Computed values

orthorhombic SnNiMg [#62] by DFT-r2SCAN -> magnitude of e²qQ/h at the Ni site 9.79 MHz, highest nuclear quadrupole resonance frequency of nickel 5.21 MHz, electric field gradient (EFG) V<sub>zz</sub> at tin nuclei 16.4 ×10²¹ V/m², quadrupole asymmetry parameter for tin 0.66